Relaxed structures from a DFT study of Al on Si's site next to O on C's site in SiC (F-43m)

They can include metastable forms and reference structures, such as a clean host or a free molecule. Learned potentials proposed many of the starting structures, and made any amorphous part.

A periodic cell (AlC127OSi127, charge +1), relaxed in HSE06:
256
Lattice="-8.6979 8.6979 8.6979 8.6979 -8.6979 8.6979 8.6979 8.6979 -8.6979" pbc="T T T"
Si 8.694 8.7 -8.693
Si 8.694 6.529 -6.522
C 5.439 7.608 -5.438
Si 6.525 6.524 -4.351
Si 4.35 8.695 -4.351
Si 6.523 10.869 -4.352
Si 8.698 4.349 -4.348
Si 4.347 4.351 -4.348
C 3.26 3.262 -3.261
C 7.61 3.261 -3.263
C 11.958 3.262 -3.261
C 5.438 5.436 -3.264
C 9.785 5.435 -3.261
C 3.262 7.611 -3.263
C 7.615 7.607 -3.262
C 5.448 9.774 -3.261
C 3.321 11.922 -3.299
Si 4.349 2.182 -2.176
Si 8.699 2.176 -2.175
Si 13.045 2.176 -2.173
Si 10.871 4.348 -2.172
Si 6.524 4.351 -2.175
Si 4.349 6.524 -2.176
Si 8.698 6.522 -2.173
Si 6.526 8.691 -2.177
Si 4.346 10.856 -2.193
C 3.262 1.09 -1.087
C 7.608 1.085 -1.086
C 11.959 1.088 -1.087
C 1.087 3.262 -1.089
C 5.436 3.262 -1.088
C 9.783 3.26 -1.087
C 3.26 5.437 -1.089
C 7.61 5.436 -1.087
C 11.958 5.435 -1.087
C 1.086 7.611 -1.087
C 5.436 7.61 -1.088
C 3.261 9.785 -1.087
C 1.049 11.922 -1.028
Si 4.35 0.019 0.001
Si 8.702 0.002 0.001
Si 13.046 -0.001 -0.001
Si 2.173 2.182 0.001
Si 6.525 2.179 0.001
Si 10.872 2.174 0.001
Si 8.697 4.349 0.001
Si 13.046 4.348 0
Si 0 4.351 -0.002
Si 4.347 4.352 -0.001
Si 2.173 6.524 0
Si 6.522 6.523 -0.001
Si 10.87 6.523 0
Si -0.003 8.695 0.002
Si 4.346 8.694 -0.003
Si 2.156 10.856 -0.003
Si 6.525 10.869 0.005
C 7.61 -1.086 1.088
C 1.089 1.086 1.085
C 5.436 1.087 1.087
C 9.784 1.087 1.088
C 14.137 1.085 1.085
C -1.083 3.261 1.083
C 3.261 3.262 1.087
C 7.61 3.261 1.088
C 11.96 3.261 1.087
C 1.085 5.436 1.089
C 5.433 5.436 1.085
C 9.784 5.437 1.087
C -1.09 7.608 1.09
C 3.261 7.61 1.088
C 7.608 7.614 1.085
C 1.088 9.774 1.099
C 5.433 9.788 1.084
C -1.099 11.961 1.099
C 3.253 11.978 1.069
C 1.105 14.126 1.069
C -1.085 16.306 1.084
Si 4.35 -2.173 2.193
Si 8.702 -2.174 2.176
Si 13.046 -2.175 2.173
Si 2.168 0.009 2.184
Si 6.526 0.003 2.177
Si 10.873 -0.003 2.172
Si 15.22 0 2.174
Si -0.002 2.177 2.174
Si 4.349 2.179 2.176
Si 8.7 2.177 2.177
Si 13.048 2.172 2.171
Si 10.87 4.348 2.173
Si 2.174 4.351 2.175
Si 6.52 4.351 2.172
Si -0.002 6.524 2.176
Si 4.348 6.523 2.173
Si 8.695 6.525 2.172
Si 2.172 8.691 2.177
Si 6.523 8.697 2.174
Si -0.004 10.869 2.174
Si 4.354 10.869 2.176
Si 2.175 13.048 2.186
C 3.262 -3.261 3.264
C 7.608 -3.26 3.259
C 11.959 -3.261 3.262
C 1.089 -1.089 3.26
C 5.436 -1.087 3.261
C 9.784 -1.086 3.261
C -1.085 1.086 3.26
C 3.263 1.085 3.259
C 7.611 1.088 3.262
C 11.962 1.079 3.254
C -3.25 3.263 3.251
C 1.086 3.261 3.262
C 5.436 3.261 3.261
C 9.787 3.264 3.265
C -1.093 5.434 3.267
C 3.262 5.436 3.262
C 7.602 5.439 3.254
C -3.265 7.608 3.264
C 1.086 7.607 3.266
C 5.433 7.614 3.259
C -1.089 9.784 3.264
C 3.259 9.791 3.256
C -3.266 11.959 3.266
C 1.088 11.961 3.258
C -1.082 14.132 3.256
Si 10.872 -2.173 4.348
Si 2.173 2.176 4.35
Si 10.883 2.171 4.345
Si 0.001 4.349 4.35
Si 4.349 4.349 4.348
Si 13.043 4.331 4.333
Si 8.694 4.361 4.345
Si -2.173 6.529 4.345
Si 2.176 6.522 4.35
Si 6.52 6.525 4.346
Si 10.854 6.521 4.333
Si -4.344 8.7 4.345
Si 0.002 8.698 4.348
Si 4.349 8.7 4.347
Si 8.694 8.698 4.346
Si -2.175 10.875 4.348
Si 2.174 10.874 4.35
Si 4.349 -4.35 4.356
Si 8.699 -4.35 4.35
Si 2.173 -2.173 4.356
Si 6.525 -2.174 4.353
Si -0.002 0 4.351
Si 4.349 0.002 4.353
Si 8.7 0.003 4.351
Si 6.526 2.177 4.351
C 7.61 -5.437 5.435
C 5.436 -3.262 5.437
C 9.783 -3.261 5.435
C 3.261 -1.087 5.437
C 7.61 -1.086 5.436
C 1.086 1.088 5.435
C 5.436 1.087 5.436
C 9.787 1.091 5.438
C -1.091 3.263 5.437
C 3.262 3.26 5.435
C 7.614 3.264 5.438
C 1.087 5.435 5.437
C 5.436 5.437 5.435
C 9.747 5.496 5.398
C -1.089 7.609 5.438
C 3.261 7.613 5.434
C 7.599 7.623 5.437
C -3.264 9.784 5.438
C 1.086 9.786 5.435
C 5.432 9.79 5.435
C -3.28 5.428 5.454
C -5.445 7.593 5.454
Si 8.698 -6.522 6.523
Si 6.524 -4.349 6.525
Si 10.871 -4.346 6.522
Si 4.347 -2.176 6.526
Si 8.697 -2.173 6.523
Si 2.174 0.001 6.525
Si 6.52 -0.003 6.525
Si 10.87 -0.001 6.522
Si 0.001 2.176 6.523
Si 4.349 2.174 6.523
Si 8.694 2.171 6.535
Si 2.177 4.348 6.522
Si 6.522 4.348 6.522
Al 10.822 4.3 6.474
Si -2.163 4.35 6.524
Si 0.007 6.525 6.522
Si 4.349 6.524 6.522
Si 8.681 6.521 6.505
Si -4.288 6.585 6.476
Si -6.523 8.71 6.524
Si -2.166 8.708 6.517
Si 2.176 8.699 6.523
Si 6.516 8.701 6.521
C 5.438 -5.438 7.61
C 7.61 -3.261 7.61
C 1.085 -1.085 7.61
C 5.433 -1.089 7.61
C -1.093 1.093 7.608
C 3.262 1.088 7.61
C 7.602 1.079 7.613
C -3.28 3.28 7.602
C 1.087 3.262 7.609
C 5.436 3.261 7.611
C -1.085 5.437 7.611
C 3.262 5.435 7.609
C 7.61 5.437 7.611
C -7.593 7.593 7.602
C -3.268 7.605 7.62
C 1.087 7.611 7.61
C 5.435 7.611 7.61
O -5.369 5.504 7.678
Si 6.525 -6.525 8.698
Si 6.522 -2.175 8.697
Si -0.002 0.002 8.698
Si 4.348 -0.001 8.697
Si 2.176 2.176 8.696
Si 6.52 2.172 8.7
Si 0.007 4.348 8.699
Si 4.349 4.348 8.698
Si 8.681 4.331 8.695
Si -2.156 6.525 8.699
Si 2.177 6.522 8.696
Si 6.519 6.521 8.695
Si -4.288 4.302 8.759
Si -6.57 6.585 8.759
C 5.436 -3.262 9.784
C 3.261 -1.087 9.784
C 1.086 1.092 9.781
C 5.433 1.085 9.788
C -1.089 3.264 9.783
C 3.261 3.26 9.787
C -3.268 5.446 9.779
C 1.087 5.436 9.785
C 5.435 5.436 9.785
C -5.427 7.605 9.779
C 3.261 7.608 9.783
Si 6.526 -4.351 10.865
Si 4.346 -2.177 10.869
Si 2.172 0.003 10.865
Si 6.523 0 10.871
Si 0.002 2.173 10.873
Si 4.349 2.173 10.874
Si -2.166 4.343 10.882
Si 2.176 4.349 10.873
Si 6.516 4.347 10.875
C 1.088 -1.075 11.949
C 3.261 -3.261 11.959
C -1.089 1.09 11.958
C 3.259 1.082 11.965
C -3.264 3.264 11.958
C 1.086 3.261 11.96
Si -2.175 2.173 13.049
Si 2.174 2.176 13.048
C 1.088 1.084 14.135
C -1.082 1.082 16.306

A periodic cell (AlC127OSi127, charge +1), relaxed in DD-r2SCAN (15.3% exact exchange):
256
Lattice="-8.6886 8.6886 8.6886 8.6886 -8.6886 8.6886 8.6886 8.6886 -8.6886" pbc="T T T"
Si 8.684 8.691 -8.683
Si 8.684 6.522 -6.514
Si 6.515 8.689 -6.516
C 5.433 7.6 -5.432
Si 4.342 4.346 -4.343
Si 8.689 4.344 -4.343
Si 6.518 6.517 -4.345
Si 4.345 8.686 -4.346
Si 6.515 10.858 -4.347
C 3.256 3.259 -3.257
C 7.602 3.258 -3.259
C 11.945 3.259 -3.258
C 5.432 5.43 -3.26
C 9.775 5.429 -3.258
C 3.258 7.602 -3.259
C 7.606 7.599 -3.258
C 5.441 9.764 -3.257
C 3.316 11.91 -3.294
Si 4.345 2.18 -2.173
Si 8.689 2.174 -2.173
Si 13.031 2.173 -2.17
Si 6.517 4.346 -2.172
Si 10.859 4.343 -2.169
Si 4.344 6.517 -2.173
Si 8.689 6.515 -2.17
Si 6.518 8.682 -2.174
Si 4.34 10.845 -2.19
C 3.258 1.088 -1.085
C 7.6 1.084 -1.084
C 11.946 1.086 -1.086
C 1.086 3.259 -1.087
C 5.43 3.259 -1.086
C 9.773 3.257 -1.085
C 3.256 5.431 -1.087
C 7.602 5.43 -1.086
C 11.945 5.429 -1.085
C 1.085 7.602 -1.085
C 5.43 7.602 -1.086
C 3.258 9.774 -1.086
C 1.049 11.91 -1.028
Si 4.345 0.018 0.001
Si 8.693 0.001 0.001
Si 13.032 -0.001 0
Si 2.171 2.18 0.001
Si 6.517 2.177 0.001
Si 10.86 2.172 0.001
Si 0 4.346 -0.001
Si 4.343 4.347 -0.001
Si 8.687 4.344 0.001
Si 13.032 4.343 0.001
Si 2.17 6.517 0
Si 6.515 6.516 0
Si 10.859 6.516 0.001
Si -0.003 8.686 0.002
Si 4.341 8.685 -0.003
Si 2.153 10.845 -0.004
Si 6.518 10.856 0.006
C 7.601 -1.086 1.086
C 1.088 1.084 1.084
C 5.43 1.086 1.086
C 9.774 1.086 1.087
C 14.121 1.084 1.084
C -1.082 3.258 1.082
C 3.257 3.259 1.087
C 7.602 3.258 1.087
C 11.947 3.257 1.086
C 1.084 5.43 1.088
C 5.427 5.43 1.084
C 9.773 5.431 1.086
C -1.089 7.6 1.089
C 3.257 7.602 1.087
C 7.6 7.605 1.084
C 1.087 9.764 1.098
C 5.427 9.777 1.084
C -1.097 11.948 1.098
C 3.25 11.965 1.068
C 1.104 14.112 1.068
C -1.084 16.288 1.084
Si 4.345 -2.171 2.191
Si 8.693 -2.171 2.174
Si 13.032 -2.173 2.171
Si 2.165 0.01 2.182
Si 6.519 0.003 2.175
Si 10.862 -0.003 2.17
Si -0.002 2.174 2.173
Si 4.344 2.177 2.174
Si 8.69 2.174 2.175
Si 13.034 2.17 2.17
Si 2.171 4.346 2.173
Si 6.513 4.346 2.17
Si 10.858 4.343 2.171
Si -0.002 6.517 2.174
Si 4.343 6.516 2.171
Si 8.686 6.518 2.17
Si -2.173 8.689 2.171
Si 2.17 8.682 2.175
Si 6.516 8.687 2.172
Si -0.004 10.858 2.172
Si 4.349 10.856 2.175
Si 2.173 13.034 2.184
C -3.247 3.259 3.248
C 3.258 -3.258 3.261
C 7.6 -3.257 3.256
C 11.946 -3.258 3.259
C 1.088 -1.088 3.257
C 5.43 -1.086 3.258
C 9.774 -1.085 3.258
C -1.084 1.085 3.257
C 3.259 1.084 3.256
C 7.602 1.086 3.259
C 11.949 1.078 3.251
C 1.085 3.258 3.259
C 5.43 3.258 3.258
C 9.776 3.26 3.262
C -1.092 5.428 3.264
C 3.258 5.43 3.259
C 7.594 5.433 3.251
C -3.262 7.6 3.261
C 1.085 7.599 3.263
C 5.427 7.605 3.256
C -1.088 9.773 3.261
C 3.255 9.78 3.253
C -3.263 11.946 3.263
C 1.087 11.948 3.255
C -1.081 14.117 3.253
Si 8.689 -4.345 4.346
Si 6.517 -2.171 4.349
Si 10.86 -2.171 4.344
Si -0.002 0.001 4.347
Si 4.344 0.001 4.349
Si 8.69 0.003 4.347
Si 2.171 2.174 4.346
Si 6.519 2.174 4.347
Si 10.872 2.169 4.341
Si 0 4.344 4.346
Si 4.345 4.344 4.344
Si 13.028 4.326 4.329
Si 8.685 4.356 4.341
Si -2.17 6.522 4.34
Si 2.173 6.515 4.345
Si 6.513 6.518 4.342
Si 10.842 6.513 4.329
Si -4.339 8.691 4.34
Si 0.002 8.689 4.343
Si 4.344 8.69 4.343
Si 8.685 8.688 4.341
Si -2.172 10.863 4.343
Si 2.172 10.862 4.345
Si 4.345 -4.345 4.352
Si 2.171 -2.171 4.352
C 7.602 -5.431 5.43
C 5.43 -3.258 5.431
C 9.773 -3.258 5.429
C 3.257 -1.086 5.431
C 7.602 -1.085 5.43
C 1.085 1.086 5.43
C 5.43 1.086 5.43
C 9.776 1.089 5.433
C -1.091 3.26 5.432
C 3.258 3.257 5.429
C 7.605 3.26 5.433
C -3.277 5.423 5.449
C 1.086 5.429 5.431
C 5.43 5.431 5.43
C 9.738 5.489 5.394
C -5.438 7.584 5.449
C -1.088 7.601 5.433
C 3.258 7.604 5.429
C 7.591 7.614 5.432
C -3.261 9.773 5.433
C 1.085 9.775 5.43
C 5.426 9.779 5.43
Si 8.689 -6.516 6.517
Si 6.517 -4.345 6.519
Si 10.859 -4.342 6.516
Si 4.343 -2.173 6.52
Si 8.687 -2.171 6.517
Si 2.171 0.001 6.519
Si 6.513 -0.003 6.518
Si 10.858 -0.001 6.515
Si 0 2.173 6.517
Si 4.345 2.172 6.517
Si 8.685 2.169 6.528
Si -2.161 4.346 6.518
Si 2.174 4.343 6.516
Si 6.515 4.343 6.515
Al 10.813 4.297 6.469
Si 0.007 6.517 6.516
Si 4.344 6.516 6.515
Si 8.673 6.513 6.498
Si -4.283 6.578 6.469
Si -6.515 8.7 6.518
Si -2.163 8.698 6.51
Si 2.174 8.69 6.516
Si 6.509 8.691 6.515
C 5.432 -5.432 7.603
C 7.602 -3.258 7.602
C 1.084 -1.084 7.603
C 5.427 -1.088 7.603
C -1.092 1.091 7.6
C 3.258 1.086 7.602
C 7.594 1.078 7.605
C -3.277 3.277 7.595
C 1.086 3.259 7.601
C 5.43 3.257 7.603
C -1.084 5.431 7.603
C 3.258 5.429 7.601
C 7.601 5.43 7.603
C -7.585 7.584 7.595
C -3.266 7.596 7.612
C 1.086 7.603 7.602
C 5.429 7.603 7.602
O -5.366 5.495 7.667
Si 6.518 -6.518 8.689
Si 6.515 -2.173 8.688
Si -0.002 0.002 8.689
Si 4.343 -0.001 8.688
Si 2.173 2.173 8.687
Si 6.513 2.17 8.69
Si 0.007 4.343 8.69
Si 4.344 4.343 8.689
Si 8.673 4.326 8.685
Si -2.154 6.517 8.69
Si 2.174 6.515 8.688
Si 6.512 6.514 8.686
Si -4.283 4.296 8.751
Si -6.565 6.578 8.751
C 5.43 -3.259 9.774
C 3.257 -1.086 9.774
C 1.085 1.09 9.771
C 5.427 1.084 9.778
C -1.088 3.26 9.773
C 3.258 3.256 9.777
C -3.266 5.439 9.768
C 1.086 5.43 9.775
C 5.429 5.43 9.775
C -5.422 7.596 9.768
C 3.258 7.6 9.773
Si 6.518 -4.346 10.854
Si 4.341 -2.175 10.857
Si 2.17 0.002 10.854
Si 0.002 2.171 10.861
Si 4.344 2.171 10.863
Si -2.163 4.338 10.871
Si 2.174 4.344 10.862
Si 6.509 4.342 10.863
C 3.258 -3.258 11.947
C 1.087 -1.074 11.936
C -1.088 1.089 11.945
C -3.261 3.26 11.945
C 1.085 3.257 11.947
C 3.255 1.081 11.952
Si -2.172 2.171 13.035
Si 2.172 2.173 13.034
C 1.087 1.082 14.121
C -1.081 1.081 16.289

A periodic cell (AlC127OSi127, charge +1), relaxed in r2SCAN:
256
Lattice="-8.7133 8.7133 8.7133 8.7133 -8.7133 8.7133 8.7133 8.7133 -8.7133" pbc="T T T"
Si 8.708 8.716 -8.707
Si 8.708 6.541 -6.532
C 5.448 7.622 -5.448
Si 4.355 4.358 -4.356
Si 8.714 4.357 -4.356
Si 6.536 6.535 -4.358
Si 4.358 8.711 -4.359
Si 6.534 10.889 -4.359
C 3.266 3.268 -3.267
C 7.624 3.267 -3.268
C 11.979 3.268 -3.267
C 5.447 5.446 -3.269
C 9.803 5.445 -3.267
C 3.267 7.624 -3.268
C 7.628 7.62 -3.268
C 5.457 9.792 -3.266
C 3.325 11.944 -3.304
Si 4.357 2.186 -2.179
Si 8.714 2.18 -2.179
Si 13.068 2.179 -2.176
Si 6.536 4.359 -2.179
Si 10.89 4.356 -2.176
Si 4.356 6.535 -2.18
Si 8.713 6.534 -2.176
Si 6.537 8.707 -2.18
Si 4.352 10.876 -2.197
C 3.267 1.092 -1.088
C 7.622 1.087 -1.087
C 11.98 1.089 -1.089
C 1.089 3.268 -1.09
C 5.446 3.268 -1.089
C 9.801 3.266 -1.088
C 3.266 5.446 -1.09
C 7.624 5.446 -1.089
C 11.979 5.445 -1.089
C 1.088 7.624 -1.089
C 5.446 7.623 -1.089
C 3.267 9.802 -1.089
C 1.052 11.944 -1.031
Si 4.357 0.018 0.001
Si 8.717 0.001 0.001
Si 13.069 -0.001 0
Si 2.177 2.186 0.001
Si 6.536 2.183 0.001
Si 10.891 2.178 0.001
Si 0 4.358 -0.001
Si 4.355 4.36 -0.001
Si 8.712 4.357 0.001
Si 13.069 4.355 0.001
Si 2.176 6.535 0
Si 6.533 6.534 0
Si 10.89 6.535 0.001
Si -0.003 8.711 0.002
Si 4.353 8.71 -0.003
Si 2.159 10.876 -0.004
Si 6.537 10.887 0.006
C 7.623 -1.089 1.089
C 1.09 1.088 1.088
C 5.445 1.089 1.089
C 9.801 1.089 1.09
C 14.161 1.087 1.087
C -1.085 3.267 1.086
C 3.267 3.268 1.09
C 7.623 3.267 1.09
C 11.981 3.267 1.089
C 1.087 5.446 1.091
C 5.443 5.446 1.087
C 9.801 5.446 1.089
C -1.092 7.622 1.092
C 3.267 7.623 1.09
C 7.622 7.627 1.087
C 1.09 9.792 1.101
C 5.443 9.805 1.087
C -1.1 11.982 1.101
C 3.26 11.998 1.072
C 1.106 14.152 1.072
C -1.088 16.335 1.087
Si 4.357 -2.178 2.197
Si 8.717 -2.178 2.18
Si 13.069 -2.179 2.177
Si 2.171 0.01 2.189
Si 6.537 0.003 2.181
Si 10.893 -0.003 2.176
Si 15.246 0 2.179
Si -0.002 2.181 2.179
Si 4.357 2.183 2.18
Si 8.715 2.18 2.182
Si 13.071 2.176 2.176
Si 2.177 4.359 2.18
Si 6.532 4.358 2.176
Si 10.889 4.355 2.177
Si -0.002 6.535 2.18
Si 4.356 6.534 2.177
Si 8.71 6.537 2.176
Si 2.176 8.707 2.181
Si 6.535 8.712 2.179
Si -0.004 10.889 2.178
Si 4.362 10.887 2.181
Si 2.18 13.072 2.19
C 3.267 -3.267 3.27
C 7.622 -3.266 3.266
C 11.98 -3.267 3.268
C 1.09 -1.091 3.266
C 5.445 -1.089 3.267
C 9.801 -1.089 3.267
C -1.087 1.088 3.266
C 3.269 1.087 3.266
C 7.624 1.089 3.268
C 11.983 1.081 3.26
C -3.256 3.269 3.257
C 1.088 3.267 3.268
C 5.446 3.267 3.267
C 9.804 3.269 3.271
C -1.095 5.444 3.273
C 3.267 5.446 3.268
C 7.616 5.448 3.26
C -3.271 7.622 3.27
C 1.088 7.62 3.272
C 5.443 7.627 3.266
C -1.091 9.801 3.27
C 3.265 9.808 3.263
C -3.272 11.981 3.272
C 1.09 11.982 3.264
C -1.085 14.157 3.263
Si 13.065 4.338 4.342
Si 10.873 6.531 4.342
Si 4.357 -4.358 4.364
Si 8.714 -4.358 4.358
Si 2.177 -2.177 4.364
Si 6.536 -2.178 4.361
Si 10.891 -2.178 4.356
Si -0.002 0.001 4.359
Si 4.357 0.001 4.361
Si 8.715 0.003 4.359
Si 2.177 2.18 4.358
Si 6.538 2.18 4.359
Si 10.903 2.175 4.354
Si 0 4.357 4.358
Si 4.357 4.357 4.356
Si 8.71 4.368 4.354
Si -2.176 6.541 4.352
Si 2.18 6.534 4.358
Si 6.532 6.537 4.355
Si -4.351 8.716 4.352
Si 0.002 8.714 4.355
Si 4.357 8.715 4.356
Si 8.71 8.713 4.354
Si -2.178 10.894 4.355
Si 2.178 10.893 4.358
C 7.624 -5.447 5.446
C 5.446 -3.268 5.447
C 9.801 -3.267 5.445
C 3.267 -1.089 5.447
C 7.623 -1.089 5.445
C 1.088 1.09 5.446
C 5.446 1.089 5.445
C 9.804 1.093 5.448
C -1.094 3.269 5.448
C 3.268 3.266 5.445
C 7.627 3.269 5.448
C 1.089 5.445 5.447
C 5.445 5.446 5.445
C 9.766 5.504 5.41
C -1.091 7.623 5.448
C 3.267 7.626 5.444
C 7.613 7.636 5.447
C -3.27 9.801 5.448
C 1.088 9.803 5.445
C 5.441 9.807 5.446
C -3.286 5.439 5.464
C -5.454 7.607 5.464
Si 8.714 -6.534 6.535
Si 6.536 -4.357 6.537
Si 10.89 -4.354 6.534
Si 4.355 -2.18 6.538
Si 8.712 -2.178 6.535
Si 2.177 0.001 6.537
Si 6.532 -0.003 6.537
Si 10.889 -0.001 6.533
Si 0 2.18 6.535
Si 4.357 2.178 6.535
Si 8.71 2.175 6.547
Al 10.845 4.31 6.489
Si -2.167 4.358 6.537
Si 2.18 4.356 6.534
Si 6.533 4.355 6.533
Si 0.007 6.536 6.534
Si 4.357 6.535 6.534
Si 8.698 6.531 6.517
Si -4.293 6.599 6.484
Si -6.534 8.725 6.537
Si -2.169 8.723 6.528
Si 2.18 8.714 6.535
Si 6.528 8.716 6.533
C 5.447 -5.448 7.624
C 7.624 -3.267 7.624
C 1.087 -1.087 7.624
C 5.443 -1.092 7.624
C -1.095 1.094 7.622
C 3.267 1.089 7.624
C 7.616 1.081 7.627
C -3.286 3.285 7.617
C 1.089 3.268 7.623
C 5.445 3.267 7.625
C -1.087 5.446 7.625
C 3.267 5.445 7.623
C 7.623 5.446 7.624
C -7.607 7.607 7.617
C -3.275 7.618 7.633
C 1.089 7.625 7.624
C 5.444 7.624 7.624
O -5.385 5.508 7.686
Si 6.536 -6.536 8.714
Si 6.533 -2.179 8.713
Si -0.002 0.002 8.714
Si 4.355 -0.001 8.713
Si 2.18 2.179 8.712
Si 6.532 2.176 8.715
Si 8.698 4.338 8.709
Si 0.007 4.356 8.715
Si 4.357 4.355 8.713
Si -2.161 6.536 8.714
Si 2.181 6.534 8.712
Si 6.531 6.532 8.711
Si -4.293 4.306 8.777
Si -6.586 6.599 8.777
C 5.446 -3.268 9.802
C 3.267 -1.089 9.802
C 1.088 1.093 9.799
C 5.443 1.087 9.805
C -1.091 3.269 9.801
C 3.267 3.266 9.805
C 1.089 5.446 9.803
C 5.444 5.445 9.803
C -3.275 5.455 9.796
C -5.438 7.618 9.796
C 3.267 7.622 9.8
Si 6.537 -4.359 10.885
Si 4.353 -2.181 10.888
Si 2.176 0.002 10.885
Si 6.535 0 10.89
Si 0.002 2.177 10.893
Si 4.357 2.177 10.894
Si -2.169 4.349 10.902
Si 2.18 4.356 10.893
Si 6.528 4.355 10.894
C 3.267 -3.268 11.981
C 1.09 -1.078 11.971
C -1.091 1.091 11.98
C 3.265 1.084 11.986
C -3.27 3.269 11.98
C 1.088 3.266 11.982
Si -2.178 2.177 13.073
Si 2.178 2.179 13.071
C 1.09 1.085 14.161
C -1.085 1.084 16.335
